## Pd6Ag5Sn (space group P2/m)
r²SCAN results
formation energy per atom: -0.2 eV/atom

## NaScIn2F6 (space group R3m)
r²SCAN results
valence-band separation E_v1 − E_v2: 0.12 eV

## C10H4Cl2N4S4 (space group P2_1/c)
r2SCAN+rVV10 results
effective mass of electrons along the crystallographic b axis: 0.39 mₑ
m_e* at 5° from the ab-plane normal: 1.9 mₑ
effective electron mass at 5° to the a direction: 6.0 mₑ

## TiCo5Al4 (space group P4/mmm)
r²SCAN results
remark: metallic, and in good metals electrons carry most of the heat
B/G ratio: 1.44
longitudinal sound velocity: 7.35 km s⁻¹
sound velocity v_T (shear mode): 4.41 km s⁻¹
average sound velocity: 4.88 km s⁻¹
characteristic Debye temperature Θ: 638 K
minimum lattice thermal conductivity: 1.7 W/mK

## Mg2Pd5Zn (space group Pbam)
r²SCAN results
imaginary part of the interband dielectric function at 3 eV: 9.7
imaginary part of the interband dielectric function at 5 eV: 4.7

## Ag5In2F12 (space group C2/m)
r²SCAN results
F 2p orbital occupancy per atom: 5.6
occupied F 2p band center relative to the valence band maximum: -4.22 eV

## K2Ho2US6 (space group C2/m)
r2SCAN+rVV10 results
remark: 4f levels left out
calculated energy band gap: 1.0 eV

## Zr6AgIn (space group Pm-3)
r²SCAN results
volume-normalised absorption cross-section of a small spherical particle in water over 400–700 nm: 17 μm²/μm³
volume-normalised absorption cross-section of a small spherical particle in water over 700–1350 nm: 3.2 μm²/μm³

## Mg2Rh4Pt2B (space group I4/mmm)
r²SCAN results
calculated band gap with SOC: 0.00 eV

## MgMnTe2 (space group P-4m2)
r2SCAN+rVV10 results
bulk elastic modulus: 40 GPa

## LaCo2Ru (space group R3m)
r²SCAN results
density of electronic states at ε_F: 0.57 per eV per atom

## Sc2Ir3Al9 (space group C2/c)
r²SCAN results
Sc-3d N(E_F) per eV per Sc atom: 0.70
Ir-5d N(E_F) per eV per Ir atom: 0.26
Al-3p N(E_F) per eV per Al atom: 0.21